Calculated properties

Task: estimate the r2SCAN ΔSCF on r2SCAN+rVV10 geometries result for an N atom (in C4H13N2Si; bonded to 2 C and Si; accepting an H bond from N; one of 2 alike) of the adsorbed product of the step N-H* + SiH(NMe2)3 → N-SiH(NMe2)2* + HNMe2 on AlN(10-10), with one NH2 on each top Al and one H on each top N (coverage 1.08 per nm²) (remark: not checked against measurements; the product may have lower forms).
Answer: chemical shift ΔEb of the N 1s core level relative to N with 2 C and one Si as bonded neighbours in an isolated HSi(NMe2)3 molecule -1.10 eV, initial-state N 1s binding-energy shift vs. N bound to 2 C and Si in gas-phase tris(dimethylamino)silane (TDMAS) -0.17 eV and ΔEFS(N 1s) relative to N bonded to 2 C and Si in gaseous SiH(NMe2)3 -0.93 eV